First-principles data

Tl2CuHgBr6 (space group C2/m, no. 12) was studied in r²SCAN+rVV10, where its n-type DOS effective mass equals 9.5 m0, its conduction-band effective DOS at 300 K equals 7.3e+20 cm⁻³, its spacing of the two lowest conduction bands in the spin channel of the CBM equals 1.39 eV, its hole effective mass equals 3.4 m0, its valence-band density-of-states effective mass equals 4.3 m0 and its Nv at 300 K equals 2.3e+20 cm⁻³.
Fe2P2O7 (space group P-1) was studied in r²SCAN+U, where its n-type DOS effective mass equals 15 m0, its conduction-band effective DOS at 300 K equals 1.5e+21 cm⁻³, its spacing of the two lowest conduction bands in the spin channel of the CBM equals 0.00 eV, its valence-band density-of-states effective mass equals 25 m0, its Nv at 300 K equals 3.1e+21 cm⁻³ and its spacing between the uppermost valence band and the next one of like spin equals 0.03 eV.
Ba3SrMg2Te2O12 (space group R3m) was studied in DFT (r2SCAN), where its n-type DOS effective mass equals 0.38 m0, its conduction-band effective DOS at 300 K equals 5.9e+18 cm⁻³, its spacing of the two lowest CBs equals 1.50 eV, its hole effective mass equals 2.1 m0, its valence-band density-of-states effective mass equals 5.8 m0 and its Nv at 300 K equals 3.5e+20 cm⁻³.
Cs3Hg2F9 (space group P-3m1, no. 164) was studied in DFT (r2SCAN), where its n-type DOS effective mass equals 2.4 m0, its conduction-band effective DOS at 300 K equals 9.3e+19 cm⁻³, its spacing of the two lowest conduction bands in the spin channel of the CBM equals 0.02 eV, its hole effective mass equals 3.0 m0, its valence-band density-of-states effective mass equals 4.3 m0 and its Nv at 300 K equals 2.2e+20 cm⁻³.
Within r²SCAN+rVV10, CsSrBr2Cl (space group P4/mbm, no. 127) is found to have an n-type DOS effective mass of 0.38 m0, a conduction-band effective DOS at 300 K of 6e+18 cm⁻³, a spacing of the two lowest CBs of 0.64 eV, a hole effective mass of 4.1 m0, a valence-band density-of-states effective mass of 6.9 m0 and a Nv at 300 K of 4.5e+20 cm⁻³.
Within r²SCAN+rVV10, LaBiS3 (space group P21/m, no. 11) is found to have an n-type DOS effective mass of 1.3 m0, a conduction-band effective DOS at 300 K of 3.8e+19 cm⁻³, a spacing of the two lowest CBs of 0.03 eV, a hole effective mass of 3.9 m0, a valence-band density-of-states effective mass of 2.7 m0 and a Nv at 300 K of 1.1e+20 cm⁻³.
Within r²SCAN+U, Tl2SrUBr8 (space group P-1, no. 2) is found to have an n-type DOS effective mass of 11 m0, a conduction-band effective DOS at 300 K of 8.7e+20 cm⁻³, a spacing of the two lowest conduction bands in the spin channel of the CBM of 0.09 eV, an energy separation to the opposite-spin conduction band minimum of 0.96 eV, a hole effective mass of 6.0 m0 and a valence-band density-of-states effective mass of 7.1 m0.
Within r²SCAN+rVV10, K3La2AcSe6 (space group C2/m, no. 12) is found to have an n-type DOS effective mass of 1.4 m0, a conduction-band effective DOS at 300 K of 4.2e+19 cm⁻³, a spacing of the two lowest CBs of 0.21 eV, a hole effective mass of 1.4 m0, a valence-band density-of-states effective mass of 2.3 m0 and a Nv at 300 K of 8.9e+19 cm⁻³.
Li8CeSe6 (space group R-3, no. 148) was studied in DFT (r2SCAN), where its n-type DOS effective mass equals 39 m0, its conduction-band effective DOS at 300 K equals 6.2e+21 cm⁻³, its spacing of the two lowest CBs equals 0.14 eV, its hole effective mass equals 2.6 m0, its valence-band density-of-states effective mass equals 5.5 m0 and its Nv at 300 K equals 3.3e+20 cm⁻³.
Within r²SCAN+rVV10, Co(BrO4)2·6H2O (space group P-3m1) is found to have an n-type DOS effective mass of 0.78 m0, a conduction-band effective DOS at 300 K of 1.7e+19 cm⁻³, a spacing of the two lowest conduction bands in the spin channel of the CBM of 0.83 eV, an energy separation to the opposite-spin conduction band minimum of 0.00 eV, a valence-band density-of-states effective mass of 33 m0 and a Nv at 300 K of 4.8e+21 cm⁻³.
Within r²SCAN+rVV10, Rb2KAlCl6 (space group Fm-3m, no. 225) is found to have an n-type DOS effective mass of 0.41 m0, a conduction-band effective DOS at 300 K of 6.5e+18 cm⁻³, a spacing of the two lowest CBs of 0.59 eV, a hole effective mass of 2.8 m0, a valence-band density-of-states effective mass of 9.8 m0 and a Nv at 300 K of 7.8e+20 cm⁻³.
YbSc3(BO3)4 (space group P-1, no. 2) was studied in DFT (r2SCAN), where its n-type DOS effective mass equals 20 m0, its conduction-band effective DOS at 300 K equals 2.2e+21 cm⁻³, its spacing of the two lowest conduction bands in the spin channel of the CBM equals 3.45 eV, its energy separation to the opposite-spin conduction band minimum equals 3.52 eV, its hole effective mass equals 3.8 m0 and its valence-band density-of-states effective mass equals 2.1 m0.
CsH2ICl8 (space group P-1, no. 2) was studied in r²SCAN+rVV10, where its n-type DOS effective mass equals 2.6 m0, its conduction-band effective DOS at 300 K equals 1e+20 cm⁻³, its spacing of the two lowest CBs equals 0.21 eV, its hole effective mass equals 5.2 m0, its valence-band density-of-states effective mass equals 7.7 m0 and its Nv at 300 K equals 5.3e+20 cm⁻³.
Within r²SCAN+rVV10, UICl2 (space group Cmcm, no. 63) is found to have an n-type DOS effective mass of 0.75 m0, a conduction-band effective DOS at 300 K of 1.6e+19 cm⁻³, a spacing of the two lowest conduction bands in the spin channel of the CBM of 0.13 eV, an energy separation to the opposite-spin conduction band minimum of 0.48 eV, a hole effective mass of 5.3 m0 and a valence-band density-of-states effective mass of 4.4 m0.
Within DFT (r2SCAN), KUO2(SO4)(OH)·H2O (space group P21/c, no. 14) is found to have an n-type DOS effective mass of 35 m0, a conduction-band effective DOS at 300 K of 5.2e+21 cm⁻³, a spacing of the two lowest CBs of 0.00 eV, a hole effective mass of 15 m0, a valence-band density-of-states effective mass of 10 m0 and a Nv at 300 K of 8.2e+20 cm⁻³.
GdY3S6 (space group P21/m, no. 11) was studied in DFT (r2SCAN), where its n-type DOS effective mass equals 0.60 m0, its conduction-band effective DOS at 300 K equals 1.2e+19 cm⁻³, its spacing of the two lowest conduction bands in the spin channel of the CBM equals 0.53 eV, its energy separation to the opposite-spin conduction band minimum equals 0.18 eV, its hole effective mass equals 0.78 m0 and its valence-band density-of-states effective mass equals 1.1 m0.
Within DFT (r2SCAN), LaAcO2Te (space group I4mm, no. 107) is found to have an n-type DOS effective mass of 0.75 m0, a conduction-band effective DOS at 300 K of 1.6e+19 cm⁻³, a spacing of the two lowest CBs of 0.24 eV, a hole effective mass of 0.61 m0, a valence-band density-of-states effective mass of 3.7 m0 and a Nv at 300 K of 1.8e+20 cm⁻³.
SrCu2O4 (space group I41/a, no. 88) was studied in DFT (r2SCAN), where its n-type DOS effective mass equals 5.9 m0, its conduction-band effective DOS at 300 K equals 3.6e+20 cm⁻³, its spacing of the two lowest CBs equals 0.35 eV, its hole effective mass equals 10 m0, its valence-band density-of-states effective mass equals 25 m0 and its Nv at 300 K equals 3.1e+21 cm⁻³.
PuOCl4 (space group I4/m, no. 87) was studied in r²SCAN+rVV10, where its n-type DOS effective mass equals 7.4 m0, its conduction-band effective DOS at 300 K equals 5e+20 cm⁻³, its spacing of the two lowest conduction bands in the spin channel of the CBM equals 0.00 eV, its hole effective mass equals 11 m0, its valence-band density-of-states effective mass equals 11 m0 and its Nv at 300 K equals 9e+20 cm⁻³.
Mg30FeAlO32 (space group P4/mmm, no. 123) was studied in r²SCAN+U, where its n-type DOS effective mass equals 0.28 m0, its conduction-band effective DOS at 300 K equals 3.7e+18 cm⁻³, its spacing of the two lowest conduction bands in the spin channel of the CBM equals 2.08 eV, its energy separation to the opposite-spin conduction band minimum equals 0.03 eV, its valence-band density-of-states effective mass equals 17 m0 and its Nv at 300 K equals 1.7e+21 cm⁻³.
Within DFT (r2SCAN), NbVIr2Sn2 (space group Pm, no. 6) is found to have an n-type DOS effective mass of 0.54 m0, a conduction-band effective DOS at 300 K of 1e+19 cm⁻³, a spacing of the two lowest CBs of 0.06 eV, a hole effective mass of 0.90 m0, a valence-band density-of-states effective mass of 1.4 m0 and a Nv at 300 K of 4e+19 cm⁻³.
Within r²SCAN+U, Ni3OF5 (space group P1) is found to have an n-type DOS effective mass of 26 m0, a conduction-band effective DOS at 300 K of 3.4e+21 cm⁻³, a spacing of the two lowest conduction bands in the spin channel of the CBM of 0.06 eV, a hole effective mass of 10 m0, a valence-band density-of-states effective mass of 8.5 m0 and a Nv at 300 K of 6.3e+20 cm⁻³.
Tl2PrNdS4 (space group P2/m, no. 10) was studied in r²SCAN+rVV10, where its n-type DOS effective mass equals 1.8 m0, its conduction-band effective DOS at 300 K equals 6.1e+19 cm⁻³, its spacing of the two lowest CBs equals 0.02 eV, its hole effective mass equals 0.36 m0, its valence-band density-of-states effective mass equals 0.37 m0 and its Nv at 300 K equals 5.6e+18 cm⁻³.
Within r²SCAN+rVV10, KNiPS4 (space group P42/mnm) is found to have an n-type DOS effective mass of 1.3 m0, a conduction-band effective DOS at 300 K of 3.6e+19 cm⁻³, a spacing of the two lowest CBs of 0.00 eV, a hole effective mass of 5.7 m0, a valence-band density-of-states effective mass of 12 m0 and a Nv at 300 K of 9.8e+20 cm⁻³.